DFT results

crystal, space group, system, functional, remark, isotropic ⁶⁹Ga hyperfine coupling a [MHz], axial ⁶⁹Ga hyperfine coupling b (A∥ = a + 2b) [MHz]
gallium(III) arsenide (GaAs), -, "pair made of Ga on the As site and As-site O, charge 0, spin 1/2, about C1 symmetry, nucleus: Ga with 3 As at 2.46 to 2.50 Å and 1 Ga at 2.49 Å, 2.49 Å from the atom with the most spin", PBEsol on HSE06 geometries, the isotropic part lacks core polarization, 240, 19.2
wurtzite GaN, P63mc, "interstitial Rh, charge 0, spin 1/2, about C1 symmetry, nucleus: Ga with 4 N at 1.91 to 2.04 Å and 1 Rh at 2.50 Å, 2.5 Å from the atom with the most spin", HSE06, the isotropic part lacks core polarization, -46.0, 4.14